Calculated properties

When CsCl-type LaHg is calculated with PBEsol+D3(BJ), the formation energy is -0.5 eV/atom.